VPt3 (P63/mmc, #194) by MACE-MPA-0 (machine-learned potential) => B0 237 GPa
Re2SnS6 (P3m1, #156) by rev-vdW-DF2 => cell volume per atom 19.4 Å3/atom
CeIrCoSi2 (C2) by PBEsol => calculated energy band gap 0.00 eV
WV2SnS8 (P2/m, #10) by LDA (remark: doubtful: it includes the strain energy of another functional's geometry) => E_form -0.78 eV/atom